{"compound": "O on N's site in a stack of monoclinic HfO2(001) between TiN(111) electrodes", "system": "interface 1, 0.8 Å from the electrode's outer plane, site bound to 6 Ti, 6.3×10¹³ /cm²", "method": "GGA-PBEsol", "remark": "one site in one model; the defect moves or rebonds away from this site; not checked against measurements", "defect formation energy at the electrode Fermi level, referenced to O2 and N2 molecules [eV]": -1.08}
{"compound": "interstitial O in a stack of orthorhombic Hf0.5Zr0.5O2 between TiN(111) electrodes with 5.6 more O per nm²", "system": "interface #1, 1.2 Å from the electrode's outermost atomic layer, 6.3×10¹³/cm²", "method": "LAK", "remark": "one site in one model; the defect moves or rebonds away from this site; not checked against measurements", "formation energy at the metal gate Fermi level, chemical potential from O2 molecules [eV]": -4.53}
{"compound": "Ti on Zr's site in a stack of monoclinic ZrO2(010) between TiN(001) electrodes", "system": "at interface 1, 2.0 Å away from the last atomic plane of the electrode, bonded to 1×N and 6×O, 9.2×10¹³ cm⁻²", "method": "LAK", "remark": "one site in one model; not checked against measurements", "formation energy at the electrode's Fermi level (against hcp Ti and hcp Zr) [eV]": 1.39}
{"compound": "La on Hf's site in a stack of monoclinic HfO2(010) between W(110) electrodes with 5.6 more O per nm²", "system": "10.6 Å from the electrode's outer plane at interface 2, in the monoclinic HfO2, at a site bonded to 7 O, 9.4×10¹³ per cm²", "method": "r²SCAN", "remark": "one site in one model; includes a wider rearrangement of the stack; not checked against measurements", "defect formation energy (DFE) at the electrode's E_F, w.r.t. La(dhcp) and Hf(hcp) [eV]": 1.24}